DFT results

r2SCAN+rVV10 run on a-SiO2 with a surface OH coverage of 4.1 per nm², reaction CCTBA → Co2(CO)5(C6H10)* + CO (CCTBA = dicobalt hexacarbonyl tert-butylacetylene), supercell area of 1.45 nm² (remark: one patch of a glass that a learned potential made; the saddle may be that of another motion; the slab has a lower form) finished: Bader net atomic charge of the reacting O at the saddle point = -1.50 e, Bader net atomic charge of the reacting Co at the saddle point = 0.68 e, Bader net atomic charge of the reacting C at the saddle point = 1.20 e